Computed values

compound  symmetry  method  elastic Debye temperature [K]
Ti3IrO  Cmcm  PBEsol  464.6